[HSE06, with r2SCAN's spin-orbit correction] CdMg₂O₃ (No. 164): calculated absorber energy bandgap (Eg) in the photodiode = 3.64 eV
[HSE06, with r2SCAN's spin-orbit correction] AgLiGeF₆ (No. 163): calculated absorber energy bandgap (Eg) in the photodiode = 4.53 eV
[HSE06, with r2SCAN's spin-orbit correction] AlCa₂O₃Br (No. 129), wavelength: 150, thickness: 2000, diameter: 50, bias: 3, gap: HSE06, bands: semilocal: calculated absorber energy bandgap (Eg) in the photodiode = 5.68 eV
[HSE06, with r2SCAN's spin-orbit correction] ruarsite (RuAsS): calculated absorber energy bandgap (Eg) in the photodiode = 1.56 eV